Computed values

r2SCAN+rVV10 predicts that the (113) face of AgBr2 (P4/nmm) has an electron work function of 6.5 eV.